{"formula": "delta-titanium(II) hydride", "sg": "Fm-3m", "case": "Sn_Ti, on 1 of 16 sublattice sites", "xc": "PBEsol", "density of states within about 0.4 eV of the Fermi level [states/eV per atom]": 0.464}